DFT results

We ran SCAN on HgZn5S4Se2 (Cm) and found that its m_e* is 0.15 m_0. When MnPdCoCu₅ (Pmm2, orthorhombic) is calculated with PET-OMat-S (machine-learned potential), the E_form is 0.03 eV/atom.